Calculated properties

DFT-r2SCAN run on TiCo2P2 [P-3m1, trigonal] finished: mean density of states in a window of roughly ±0.2 eV centred on EF = 0.668 states/eV per atom
DFT-r2SCAN run on YRh2PdGa4 [R-3m], (11-20) surface, 8.4 Å film finished: mean density of states in a window of roughly ±0.2 eV centred on EF = 0.475 states/eV per atom
DFT-HSE06 run on La3AlO [Cmcm, orthorhombic], (100) surface plane, 3.8 Å thick film finished: mean density of states in a window of roughly ±0.2 eV centred on EF = 0.863 states/eV per atom
DFT-HSE06 run on HfZrCu6 [R-3, rhombohedral], (11-20) surface plane, 3.7 Å thick film finished: mean density of states in a window of roughly ±0.2 eV centred on EF = 0.675 states/eV per atom
DFT-HSE06 run on VMo [Pm-3m], (110) surface, 8.6 Å film finished: mean density of states in a window of roughly ±0.2 eV centred on EF = 0.645 states/eV per atom
r2SCAN+SOC run on NbSeTe [R3m, rhombohedral] finished: mean density of states in a window of roughly ±0.2 eV centred on EF = 0.946 states/eV per atom, Fermi-surface average of vF = 2.183 10⁵ m/s
DFT-r2SCAN run on ScAlGe [Cmcm, orthorhombic], (100) surface plane, 5.9 Å thick film (remark: doubtful) finished: mean density of states in a window of roughly ±0.2 eV centred on EF = 0.523 states/eV per atom
r2SCAN+SOC run on VPd2Au2 [I4/mmm, tetragonal] finished: mean density of states in a window of roughly ±0.2 eV centred on EF = 0.824 states/eV per atom
DFT-r2SCAN run on Co8Si [I4/mmm], (110) surface, 5.2 Å film finished: mean density of states in a window of roughly ±0.2 eV centred on EF = 0.659 states/eV per atom, spin polarization P close to the Fermi level = -43.26 %, largest local magnetic moment (spin contribution) = 1.918 Bohr magnetons
DFT-HSE06 run on Hf4VN4 [I4/m, tetragonal], (110) surface plane, 14.6 Å thick film finished: mean density of states in a window of roughly ±0.2 eV centred on EF = 0.261 states/eV per atom
r2SCAN+SOC run on WIrRh [P2_1/m, monoclinic] finished: mean density of states in a window of roughly ±0.2 eV centred on EF = 0.619 states/eV per atom
HISS+SOC run on VWMo2Si8 [Cmm2], (010) surface, 7.8 Å film finished: mean density of states in a window of roughly ±0.2 eV centred on EF = 0.308 states/eV per atom
DFT-r2SCAN run on RhNi [I4_1/amd, tetragonal], (100) surface plane, 5.4 Å thick film finished: mean density of states in a window of roughly ±0.2 eV centred on EF = 1.417 states/eV per atom, spin polarization P close to the Fermi level = -43.06 %, largest local magnetic moment (spin contribution) = 0.929 Bohr magnetons
DFT-HSE06 run on CaYS2, (110) film, about 11 Å thick ({100} on the underlying cubic axes) finished: mean density of states in a window of roughly ±0.2 eV centred on EF = 0.198 states/eV per atom
DFT-r2SCAN run on TaIr2Ga [I4/mmm, tetragonal], (100) surface plane, 8.0 Å thick film (remark: doubtful) finished: mean density of states in a window of roughly ±0.2 eV centred on EF = 0.624 states/eV per atom
HSEsol run on MnFe3CoNi [P4mm, tetragonal], (110) surface plane, 5.2 Å thick film finished: mean density of states in a window of roughly ±0.2 eV centred on EF = 0.240 states/eV per atom, spin polarization P close to the Fermi level = -12.62 %, largest local magnetic moment (spin contribution) = 4.004 Bohr magnetons